hydroxylated monoclinic HfO₂(1̄11) with 2.3 terminal OH and 2.3 bridging OH per nm², after 4.6 exchanges per nm² of OH for F, one impact of a neutral 50 eV Ar atom, normal incidence, aimed 0.1 Å from the highest Hf atom, on a line passing 1.88 Å from an F 0.6 Å above the top and 0.10 Å from an Hf 0.4 Å below the top, slab at 0 K, at the moment of greatest force on the projectile by RPBE on r2SCAN geometries (remark: not checked against measurements; the pseudopotentials make the closest collision's repulsion too high; one trajectory, not a mean) → potential energy relative to the slab at rest and the projectile at infinity 42.43 eV
initially clean buckled-dimer Si(100)-p(2×2) with 10.2 Cl atoms added per nm², one impact of a neutral 15 eV Ar atom, incidence angle 0° from the normal, aiming point displaced 0.1 Å from the centre of the widest gap between the outermost atoms, closest approach of the incident line 0.29 Å to Cl 1.1 Å down and 0.60 Å to Si 3.0 Å down from the top, substrate temperature 0 K, at the moment of largest force on the projectile by r2SCAN+rVV10 on r2SCAN geometries (remark: not checked against measurements; one trajectory, not a mean) → potential energy relative to the slab at rest and the projectile at infinity 8.06 eV